Calculated properties

| formula | space group | case | method | result |
|---|---|---|---|---|
| trigonal ZrSn2O6 | P-31m, no. 162 | - | r²SCAN | volume 12.2 Å³/atom |
| trigonal Hf4CN3 | P-3m1, no. 164 | - | r²SCAN | transport spin polarisation P_t (negative for minority spin) 0.00 %; lowest plasma frequency ω_p along any direction 3.14 eV; max. eigenvalue of the ω_p tensor 5.17 eV; ρ_0λ 17.1 10⁻¹⁶ Ω m²; product of bulk resistivity and mean free path along the most favourable axis 14.1 10⁻¹⁶ Ω m²; worst-axis ρλ product 29.9 10⁻¹⁶ Ω m² |
| orthorhombic Cs6Cr7Te10(140) | Amm2, no. 38 | - | r²SCAN | surface energy per unit area 0.17 J m⁻² |
| cubic Nb3W(211) | Fm-3m, no. 225 | - | r²SCAN | surface energy per unit area 2.84 J m⁻² |
| cubic ScMgZn2 | Fm-3m, no. 225 | - | phonons alone in r2SCAN, at 300 K | electron λ_mfp (300 K, r2SCAN) 13.2 nm |
| tetragonal CuAuInAlTe4 | I-4, no. 82 | temperature: 600, bands: hse06, carriers: electrons, doping: 19 | AMSET without the carriers' screening of phonons (r2SCAN's bands fitted to HSE06's, with spin-orbit coupling) | 1/τ_POP (electrons, pure crystal, 600 K) 31.4 per ps; Seebeck coefficient calculated with AMSET at 600 K and an electron concentration of 10¹⁹ cm⁻³ -177 uV/K |
| rhombohedral Ba3SnS4 | R3m, no. 160 | - | r2SCAN+rVV10 | volume 31.4 Å³/atom |
| trigonal Na2CaTi3W3FeCo5As9 | P31m, no. 157 | temperature: 300 | PBEsol | κ_L along the c axis at 300 K from the phonon BTE with PBEsol 2.01 W/(m·K) |
| trigonal MgZn2N2 | P-3m1, no. 164 | - | strained cells' stresses (r2SCAN) | input longitudinal modulus for the AMSET calculation 232 GPa |
| AlSb | - | carriers: electrons | a model fitted to full electron-phonon transport (PBEsol, on bands fitted to HSE06's, with spin-orbit coupling) | maximum n-type power factor (direction-averaged, from a model fitted to full matrix elements) 46 μW/(cm K²) |
| tetragonal BeBr2 | P42/nmc, no. 137 | - | r2SCAN+rVV10 | compression modulus 24 GPa |
| monoclinic K2AgAuS2 | C2/m, no. 12 | - | r2SCANh | static relative permittivity 5.9 |
| rhombohedral Cu14Zn9Si3 | R3m, no. 160 | - | r²SCAN | theoretical density 8.07 g/cm3; decomposition energy ΔE_d (compound minus competing phases) 36 meV per atom; E_coh per atom 3.21 eV/atom; DOS(E_F) 0.14 per eV per atom |
| rhombohedral Fe5AlS8 | R-3m, no. 166 | - | r²SCAN | theoretical density 3.82 g/cm3; decomposition energy ΔE_d (compound minus competing phases) 16 meV per atom; E_coh per atom 4.28 eV/atom; DOS(E_F) 0.53 per eV per atom |
| tetragonal BiSc2O2(102) | I4/mmm, no. 139 | - | r²SCAN | surface energy per unit area 0.83 J m⁻² |
| Rh11VO18 | P3 | gap: own, wavelength: 365, period: 100, width: 30, height: 150 | Meep, on r2SCAN+U | extinction ratio of the wire-grid polariser at a wavelength of 365 nm 27.3 dB; WGP transmittance at 365 nm 65 % |